DFT results

Q: What does PET-MAD-S 1.6 (machine-learned potential) give for Rh6Al6Si2Ge in R-3?
A: The transverse speed of sound in a polycrystal is 3.284 km/s and the elastic Debye temperature is 444.2 K.

Q: What does HSE give for neutral V_N (site 5 of 5) in Ti5NbCN5 in P3m1 (pure-element reservoirs, 48-atom supercell) (remark: doubtful: it includes the strain energy of another functional's geometry)?
A: The formation energy is 2.68 eV.